Computed values

clean 2×1-reconstructed Si₀.₅Ge₀.₅(001) surface, band of the wag of SiH2 bonded to two Si (mixed with the twist of SiH2 bonded to two Si; rock of SiH3 bonded to Si; one mode per cell) at the reacting site after the step Si2H6(g) → Si2H5* + H* (at the two atoms of one dimer (bare Si and bare Si)), supercell cross-section 2.5 nm² / r2SCAN+rVV10 (remark: the product may have lower forms) / harmonic vibrational frequency: 682 cm-1
N_3≡Ge configuration, Ge substituting for the dangling-bond Ga, near the interface of SiO₂ on the polar Al₀.₂₅Ga₀.₇₅N faces, in Al₀.₂₅Ga₀.₇₅N, 0.5 Å from the metal-polar Al₀.₂₅Ga₀.₇₅N(0001)/SiO₂ interface (no. 1) / DFT (r2SCAN) (remark: one site in one model; includes a wider rearrangement of the stack; the same calculation in HSE06 missed its lab check) / defect transition level (+1/0) above E_V of Al₀.₂₅Ga₀.₇₅N: 1.49 eV
gaseous CClBr2, name: dibromochloromethyl radical / binary-encounter-Bethe (BEB) theory on G0W0 levels//ωB97X-D3(BJ) (remark: not checked against measurements) / electron-impact total ionization cross section (TICS) at 10 eV: 0.144 Å² / electron-impact total ionization cross section (TICS) at 12 eV: 0.614 Å² / electron-impact total ionization cross section (TICS) at 15 eV: 2.58 Å² / electron-impact total ionization cross section (TICS) at 20 eV: 5.93 Å² / electron-impact total ionization cross section (TICS) at 30 eV: 10.2 Å² / electron-impact total ionization cross section (TICS) at 50 eV: 13.3 Å²
AlN(101̄0) clean surface, reaction H2 → H* + H* (dissociative adsorption), periodic surface cell, 0.93 nm² / r2SCAN+rVV10 / ZPE correction to the activation barrier, relative to the adsorbed state: -0.01 eV / zero-point vibrational energy (ZPVE) correction to the TS energy, relative to the separated reactants: 0.13 eV / change in the pre-reaction adsorption energy on including ZPE: 0.13 eV / ΔZPE of reaction (separated reactants → product): 0.20 eV
cubic InP (space group F4̄3m), He interstitial at the (111) CTB, rotational twin, charge state 0 / r2SCAN (VASP) / Bader charge on He at the most stable fault site: -0.1 e / d_min(He–In) at the minimum-energy site in the fault: 2.746 Å / net atomic charge of He from Bader analysis, far from the fault: -0.1 e / shortest He–In bond length far from the fault: 2.626 Å / relaxation volume far from the fault: 3.1 Å3
adsorbate-free Pt(111) surface, ordered monolayer of the alkyne C12H5F17 (R-C≡CH → RCC* + ½ H2, R = 1H,1H,2H,2H-perfluorodecyl), Γ = 3.75 molecules nm⁻², 1/cell / optB88-vdW on rev-vdW-DF2 geometries (remark: not checked against measurements; noisy by about 0.05 eV) / surface work function prior to functionalisation: 5.98 eV
α-cristobalite SiO₂(101) slab with single (Q3) silanols at a coverage of 4.9 nm⁻², O atom (in C6H16O4V; bonded to H and V; accepting 2 H bonds from O, donating an H bond to O; one of 2 alike) of the adsorbed product of the step O-VO(OiPr)2* + H2O → O-V(OH)2(OiPr)2* (earlier: VO(OiPr)3 binds at O-H and loses OiPr as iPrOH), adsorbed at a surface density of 0.61 × 10¹⁴ per cm² / PBEsol ΔSCF on r2SCAN+rVV10 geometries (remark: its lab check passed, but had no case like this; the product may have lower forms) / O 1s core-level binding energy (CLBE, from the surface's pre-adsorption vacuum level, aligned to one measured peak): 537.19 eV / O 1s core-level shift with respect to the substrate line: -0.75 eV
dissociation of adsorbed CH₃CH₂OH into adsorbed CH₂CH₂OH and H on CH₃-precovered Ru(0001) (5.9 CH₃ per nm²), cell cross-section 1.02 nm^2 / RPBE//rev-vdW-DF2 / reverse activation barrier from the separately adsorbed products: 0.96 eV / E_TS − E(gas-phase reactant): 1.51 eV
splitting of surface-bound AlH(CH₃)₂ into adsorbed Al(CH₃)₂ and one hydrogen adatom on the aluminum-terminated (110) face of Al₃Ti precovered with 15.0 fluorine atoms per square nanometer, cell cross-section 1.4 nm^2 / harmonic transition-state theory on RPBE//rev-vdW-DF2 (remark: the layer has a lower arrangement that the search missed; the saddle has no imaginary mode on a rigid slab; the surface itself rearranges; may include a further rebuilding of the surface; any barrier to entering the layer is left out) / log10 of the reactive uptake coefficient at 300 °C, excluding site blocking by the layer: -6.7
(011̄2) GaF₃ at the fivefold site, ligand transfer F* + BCl3 → Cl* + BFCl2, which hands Cl to a top Ga atom (originally bonded to 5 F; already with 2 Cl in place of as many F), 2.01 nm^2 surface supercell / ωB97M-V//r2SCAN+rVV10 (remark: not checked against measurements) / E_ads before reaction (negative = bound): -1.21 eV
(001)-oriented monoclinic HfO₂ after surface hydroxylation (7.6 × 10¹⁴ OH/cm² in bridging sites), Zr atom (in C9H17N2Zr; bonded to H, 2 N and 6 C, and to 3 O of the surface) of the adsorbed product of the step O-H* + ZrCp(NMe2)3 → O-Zr(C5H5)(NMe2)2* + HNMe2, adsorbed at a surface density of 0.95 × 10¹⁴ per cm² / HSE06 ΔSCF on r2SCAN+rVV10 geometries (remark: not checked against measurements; the product may have lower forms; less sure for a transition metal in a compound) / Zr 3d5/2 core-level binding-energy shift relative to Zr bonded to 3 N and 5 C in gaseous ZrCp(NMe2)3: 1.07 eV
Ni2Al3 (space group P-3m1), F at a vacancy of Ni near Ni on Al's site, replacing one 2d Al atom / DFT (r2SCAN) (remark: not checked against measurements) / formation energy relative to that of off-center F on Al's site, at the 2d Al site: -0.43 eV
cubic ZnSe (space group F4̄3m), under uniaxial tension along [110], all other stress components relaxed / DFT-PBEsol / true tensile stress at 30% strain: 9.31 GPa
am-Ga₂O₃, Ga atom (bonded to 5 O; 2.77 Å from the defect) at an O vacancy (charge +2; the missing O was bonded to 3 Ga; nearest metals Ga at 1.8 Å, Ga at 2.1 Å, Ga at 2.4 Å, Ga at 2.8 Å and Ga at 3.3 Å) / HSE06 on r2SCAN geometries (remark: such values missed their lab check; a learned potential made the glass; the structure isn't a minimum in HSE06; includes a lasting rearrangement of the glass) / ⁷¹Ga quadrupole coupling C_Q (eQV_zz/h): 19.2 MHz
Ge, complex formed by a lattice vacancy and a substitutional Sb atom (V_Ge–Sb_Ge), at the measured lattice, charge 0, spin 1/2, about Cs symmetry, nucleus: Ge with 4 Ge at 2.45 to 2.46 Å, 4.09 Å from the atom with the most spin, mean of 2 alike / DD-PBE0 on HSE06 geometries (remark: the isotropic part lacks core polarization) / ⁷³Ge isotropic HF parameter a: -14.1 MHz / anisotropic ⁷³Ge hyperfine coupling constant b (A∥ = a + 2b): -1.91 MHz
4H-SiC (P63mc) with Cd on 1.56% of the C sites (7.6×10²⁰ cm⁻³), periodic array of neutral dopants, site beside 4 Si (hexagonal), at the undoped r2SCAN lattice, site symmetry 3m, no spin-orbit coupling / HSE06 on r2SCAN geometries (remark: not checked against measurements) / calculated mean energy of the second-lowest minority-spin in-gap impurity band relative to the VBM: 2.83 eV / calculated second-lowest minority-spin in-gap impurity band bottom relative to the VBM: 2.68 eV / calculated top edge of the second-lowest spin-minority impurity band in the band gap relative to the valence band maximum: 3.19 eV / occupation of the second-lowest minority-spin in-gap impurity band: 0.0 % / fraction on Cd of the second-lowest minority-spin impurity band in the band gap: 28 % / weight of the second-lowest minority-spin in-gap impurity band on the atoms neighboring Cd: 29 %